GeH3BCl5NSi (space group #11) (at 3 GPa) was studied in HSE06+D3, where its calculated direct gap E_g,dir equals 6.280 eV.